First-principles data

[DFT (r2SCAN)] CdS in F-43m, in shear on (111) along [11-2], other stresses relaxed: Cd-S bond length (most elongated bond of this type) under a shear strain of 17.5% = 2.554 Å, Cd-S bond length (most elongated bond of this type) under a shear strain of 21% = 2.558 Å, Cd-S bond length (most elongated bond of this type) under a shear strain of 24.5% = 2.562 Å, Cd-S bond length (most elongated bond of this type) under a shear strain of 28% = 2.566 Å, Cd-S bond length (most elongated bond of this type) under a shear strain of 31.5% = 2.571 Å, Cd-S bond length (most elongated bond of this type) under a shear strain of 35% = 2.577 Å